Simulation summary

## tetragonal Br$_{5}$GaK$_{4}$ in I4, +3% biaxial strain in the (001) plane
PBEsol results
lowest optical phonon at the zone centre (negative if imaginary): 28.95 cm⁻¹
mean electronic relative permittivity: 3.034
long-wavelength refractive index (mean over directions): 1.742
birefringence (extraordinary less ordinary index): 0.040